{"formula": "V2S3O10", "sg": "C2/c", "xc": "PBE+U", "maximum local spin moment [μB]": 1.910}
{"formula": "HfMoCN", "sg": "P-6", "case": "at 4 GPa", "xc": "LAK", "DOS within ~0.4 eV of EF [states/eV per atom]": 0.277}